DFT results

Q: What does HSE give for Sn$_4$Cd$_2$Te$_3$S$_3$ (Amm2) (remark: doubtful: the cell and its end members may not have kept one structure)?
A: The formation energy referenced to the I4/mmm phases of Sn$_2$CdS$_3$ and Sn$_2$CdTe$_3$ is 66.05 meV/atom.

Task: estimate the r²SCAN result for Sn4Cd2Te5S (Cmmm) (remark: doubtful: the cell and its end members may not have kept one structure).
Answer: formation energy referenced to the I4/mmm phases of Sn$_2$CdS$_3$ and Sn$_2$CdTe$_3$ 20.22 meV/atom